We ran WC on CsRbGeBr3I3 (space group C2, monoclinic) (remark: doubtful: it includes the strain energy of another functional's geometry) and found that its formation enthalpy is -1.10 eV/atom.

When beta-manganese pyrovanadate (space group C2/m, monoclinic) (+3% [100] uniaxial strain) is calculated with DFT-PBE, the electron band mass is 1.39 m0.

When MoCo3GeSi3 (space group R3, rhombohedral) (6 GPa) is calculated with DFT (LDA), the DOS within ~0.2 eV of EF is 0.710 states/eV per atom.

When Lu2NiVO6 (space group P21/c, monoclinic) is calculated with PBE+U, the formation enthalpy is -3.07 eV/atom.

We ran DFT-PBEsol on Pb2ZrSnO6 (space group P4mm, tetragonal) (-1.2% [001] uniaxial strain) and found that its average Poisson strain is 0.319 %.

When δ′-niobium nitride (space group P63/mmc, hexagonal) is calculated with r2SCAN+rVV10 (remark: doubtful: it includes the strain energy of another functional's geometry), the ΔE relative to the B1 phase is -207.2 meV/atom.

We ran DFT-PBEsol on PaN (space group Fm-3m) and found that its DOS within ~0.2 eV of EF is 0.627 states/eV per atom, its polycrystalline shear modulus in the Voigt-Reuss-Hill approximation is 95.43 GPa, its isotropic Young's modulus in the Voigt–Reuss–Hill (VRH) scheme is 252.9 GPa, its elastic stiffness c11 is 465.9 GPa, its elastic stiffness c12 is 128.7 GPa and its elastic stiffness c44 is 63.94 GPa.

When NiCuMg (space group P3m1) is calculated with WC, the mean atomic volume is 12.9 Å^3/atom.